HfF4(-111) slab, reaction Hf* + 4 F* + 4 SiCl4(g) → Hf vacancy + HfCl4(g) + 4 SiFCl3(g) at a top Hf atom (originally bonded to 6 F), simulation cell with a 1.78 nm² cross-section parallel to the surface by r²SCAN+rVV10 (remark: this method missed its lab check on which materials etch) → overall energy of reaction per atom etched 1.55 eV
CdF2(111), reaction Cd* + 2 F* + Zn(C2H5)2(g) → Cd vacancy + CdF(C2H5)(g) + ZnF(C2H5)(g) at a top Cd atom (originally bonded to 7 F), 1.50 nm² cell by RPBE//r²SCAN+rVV10 (remark: r2SCAN+rVV10 missed its lab check on which materials etch) → overall energy of reaction per atom etched 1.67 eV
β-PbF2(111) surface, reaction Pb* + 2 F* + SiCl4(g) → Pb vacancy + PbFCl(g) + SiFCl3(g) at a top Pb atom (originally bonded to 7 F), simulation cell with a 1.35 nm² cross-section parallel to the surface by ωB97M-V//r²SCAN+rVV10 (remark: r2SCAN+rVV10 missed its lab check on which materials etch; may include a rearrangement of the surface; the vacancy's form may be peculiar to r2SCAN+rVV10) → overall energy of reaction per atom etched 1.97 eV
GaF3(01-12) with a single GaF3 unit added, reaction Ga* + 3 F* + 3 C2H6(g) → Ga(C2H5)3(g) + 3 HF(g) at the added Ga atom (originally bonded to 6 F), simulation cell with a 2.01 nm² cross-section parallel to the surface by rev-vdW-DF2//r²SCAN+rVV10 (remark: r2SCAN+rVV10 missed its lab check on which materials etch) → overall energy of reaction per atom etched 5.14 eV
SnF4(001), reaction Sn* + 4 F* + N2H4(g) → Sn vacancy + SnF4(N2H4)(g) at a top Sn atom (originally bonded to 6 F), 1.65 nm² cell by r²SCAN+rVV10 (remark: not checked against measurements) → overall energy of reaction per atom etched 3.09 eV
α-AlF3(01-12) at its sixfold-coordinated site, reaction Al* + 3 F* + 3 SiH4(g) → Al vacancy + AlH3(g) + 3 SiH3F(g) at a top Al atom (originally bonded to 6 F), simulation cell with a 1.92 nm² cross-section parallel to the surface by ωB97M-V//r²SCAN+rVV10 (remark: r2SCAN+rVV10 missed its lab check on which materials etch) → overall energy of reaction per atom etched 7.26 eV
MnCl2 bulk (R-3m), etch reaction MnCl2(s) + CH3OH(g) → MnCl(OCH3)(g) + HCl(g) by ωB97M-V//r²SCAN+rVV10 (remark: only r2SCAN+rVV10 has a lab check's verdict) → overall energy of reaction per atom etched 3.37 eV
bulk LaCl3 (P63/m), etch reaction LaCl3(s) + 3 CF3COOH(g) → La(CF3COO)3(g) + 3 HCl(g) by RPBE//r²SCAN+rVV10 (remark: only r2SCAN+rVV10 has a lab check's verdict) → overall energy of reaction per atom etched 1.30 eV